Simulation summary

| Crystal | Symmetry | System | Theory | Remark | Result |
|---|---|---|---|---|---|
| diplatinum silicide | P31m | Nb at the Pt position (11-fold site), 1/18 substitution | PET-MAD-S 1.6 (machine-learned potential) | - | substitution energy 0.08 eV |
| Au2Ag3 | C2/m | neutral interstitial B atom, 30-atom host supercell | r2SCAN meta-GGA | - | largest shift of a host atom 0.205 Å |
| L12 ZrRh3 | Pm-3m | Na at the Zr position, 1/8 substitution | DFT (PBEsol) | doubtful | substitution energy 4.71 eV |
| NaAg2TlSe2 | P-3m1 | - | r2SCAN meta-GGA | - | computed widest gap near the Fermi level 0.249 eV; computed gap between filled and empty levels 0.249 eV |